First-principles data

## theta-Al$_2$O$_3$, H$_\text{i}$–Hf$_\text{Al}$, ground-state configuration in each charge state
r²SCAN results
remark: the supercell may bias an open shell's anisotropy; not checked against measurements
gradient of formation energy against tensile biaxial strain, (001) plane, charge -1, p-type limit (E$_F$ at VBM): -268 meV/%
strain coefficient of the formation energy for uniaxial stress along [100], tension positive, charge state q = -1, E$_F$ = VBM: -57 meV/%

## monoclinic HfO$_2$ (P2$_1$/c), Cu$_\text{i}$–La$_\text{Hf}$, ground-state configuration in each charge state
r²SCAN results
remark: the supercell may bias an open shell's anisotropy; not checked against measurements
gradient of formation energy against tensile biaxial strain, (001) plane, charge +1, p-type limit (E$_F$ at VBM): -376 meV/%
strain coefficient of the formation energy for uniaxial stress along [100], tension positive, charge state q = +1, E$_F$ = VBM: -159 meV/%

## α-quartz SiO2 (P3221), vacancy of Si next to interstitial H, in its lowest form at each charge
r²SCAN results
remark: the supercell may bias an open shell's anisotropy; depends on the cell's size; not checked against measurements
slope of the defect formation energy versus biaxial strain in the (001) plane (tensile positive) for charge state 0: -96 meV/%
strain derivative of the defect formation energy for uniaxial stress along [100] (tensile strain positive), charge state 0, minimum over defect orientations: -97 meV/%
strain sensitivity of the defect formation energy under [100] uniaxial tensile stress, signed maximum over orientations (q = 0): 28 meV/%